First-principles data

With LDA (VWN), we obtain for a neutral Mo vacancy (site 2 of 2) in hexagonal molybdenum mononitride [#194] (32-atom host supercell) a D(E) averaged from about 0.4 eV below to about 0.4 eV above EF of 0.403 states/eV per atom. With r2SCAN, we obtain for the (10-10) surface plane of hexagonal V2WC3 [#190] (8.5 Å thin film) an E_vac − EF of 4.12 eV. Calculations on monoclinic ordered In0.5Al0.25Ga0.25P [#8] with r2SCAN+D4 yield an average volume per atom of 22.7 Å^3/atom. Calculations on the (110) surface plane of aluminum arsenide (18.2 Å thin film) with HSE06@PBE yield an ionisation energy of 5.73 eV. As measured, AlAs (F-43m) has an ionisation energy of 6 eV. With LAK, we obtain for the neutral Ga self-interstitial in triclinic ordered In0.5Ga0.5P0.5As0.5 [#1] (24-atom cell, chemical potentials of the pure elements) (remark: doubtful: it includes the strain energy of another functional's geometry) an E_form of 3.70 eV. Calculations on CaMgCl4 [C2/m] with HSE06@PBE yield a calculated widest band gap in the vicinity of the Fermi level of 6.507 eV and a calculated energy gap between occupied and unoccupied states of 6.507 eV. Calculations on the (111) surface plane of L12 TiCo3 [#221] (8.2 Å thin film) with PBEsol yield a ⟨dNN⟩ of 2.455 angstrom, a geometric slab thickness excluding atomic radii of 6.163 angstrom and a shortest interatomic distance d_min of 2.441 angstrom. With SevenNet-0 (machine-learned potential), we obtain for the (001) surface plane of o-zirconium ruthenium phosphide (3.6 Å thin film) a specific surface energy of 1.66 J/m2. With PET-OMat-S (machine-learned potential), we obtain for monoclinic ordered TiSi0.5Ge0.5 [#12] a min. optical phonon freq. at Γ (imag. as negative) of 103.1 cm-1. Calculations on a neutral Ba vacancy in hexagonal barium cobaltite (30-atom host supercell) with r2SCAN yield a D(E) averaged from about 0.4 eV below to about 0.4 eV above EF of 0.324 states/eV per atom, a spin polarisation near the Fermi level of -96.61 %, a total spin magnetic moment of the cell of 8 μ_B and a highest spin moment of any atom of 0.967 μ_B. With r2SCAN, we obtain for a neutral Ti vacancy in ZrTiN2 [P4/mmm] (32-atom cell, from the pure elements) an E_form of 2.47 eV. With PBE, we obtain for the (100) surface plane of monoclinic zinc metasilicate [#12] (5.0 Å thin film) a ⟨dNN⟩ of 1.775 angstrom, a geometric slab thickness excluding atomic radii of 3.024 angstrom and a shortest interatomic distance d_min of 1.712 angstrom. With r2SCAN, we obtain for a neutral Nb vacancy in rock-salt niobium(IV) carbide [#225] (32-atom host supercell) an average nearest-neighbor outward relaxation at the defect site of 0.025 angstrom and a largest displacement of a host atom of 0.068 angstrom. With PBEsol, we obtain for the (100) surface plane of tetragonal CsFe2SiAs [#107] (5.5 Å thin film) a ⟨dNN⟩ of 2.549 angstrom, a geometric slab thickness excluding atomic radii of 5.570 angstrom and a shortest interatomic distance d_min of 2.268 angstrom. Calculations on the (110) surface plane of tetragonal chromium disilicide [#139] (4.3 Å thin film) with PBEsol (remark: doubtful) yield a ⟨dNN⟩ of 2.399 angstrom, a geometric slab thickness excluding atomic radii of 2.254 angstrom and a shortest interatomic distance d_min of 2.399 angstrom. With r2SCAN+D4, we obtain for a neutral Cd vacancy in trigonal ordered Cd0.5Mg0.5S [#156] (36-atom cell, chemical potentials of the pure elements) an E_form of 4.81 eV. Calculations on the (001) surface of theta-Al2O3 [C2/m] (5.5 Å film) with PBE yield a specific surface energy of 0.93 J/m2. Experimentally, Al2O3 (phase not stated) has a mean surface energy of 0.905 J/m² (polycrystal). With MACE-MPA-0 (machine-learned potential), we obtain for CaMg3CdO5 [Imm2] an average volume per atom of 11.5 Å^3/atom. Calculations on rhombohedral NiAgAl2 [#160] with EAM (force field) (remark: doubtful: it relaxed to a cell whose proportions differ from the given one's by over 8%; without LO-TO splitting) yield a top zone-centre optical mode of 287 cm-1. Calculations on cubic yttrium hexaboride [#221] with LDA yield a D(E) averaged from about 0.4 eV below to about 0.4 eV above EF of 0.120 states/eV per atom. With PBE, we obtain for rhombohedral ScInAl2O6 [#146] a hole effective mass (harmonic mean over directions) of 2.027 m0, a shear modulus (VRH average) of 95.48 GPa, an E_VRH of 241.9 GPa, a maximum phonon frequency at Γ (simulation cell) of 666.3 cm-1, an excess enthalpy over a mechanical mixture of R3c InAlO3 and R3c ScAlO3 of 4.395 meV/atom and a ν_VRH of 0.267. Calculations on a Ga substitutional on Fe (site 1 of 2) in tetragonal Fe3Co5Pt2 [#123] (doped with 8.33% gallium) with r2SCAN yield a D(E) averaged from about 0.4 eV below to about 0.4 eV above EF of 0.538 states/eV per atom, a spin polarisation near the Fermi level of -52.82 %, a total spin magnetic moment of the cell of 72.42 μ_B and a highest spin moment of any atom of 3.056 μ_B. With HSE06@PBE, we obtain for the (101) surface plane of tetragonal bismuth oxyselenide [#139] (11.2 Å thin film) an ionisation energy of 5.15 eV. Experimentally, Bi2O2Se (I4/mmm) has an ionisation energy of 5.1 eV (n-type, valence band level). Calculations on a (0001) surface slab of niobium disilicide (thickness ≈ 13 Å, Ta substituted for the outermost Nb) with LDA yield an E_vac − EF of 4.48 eV.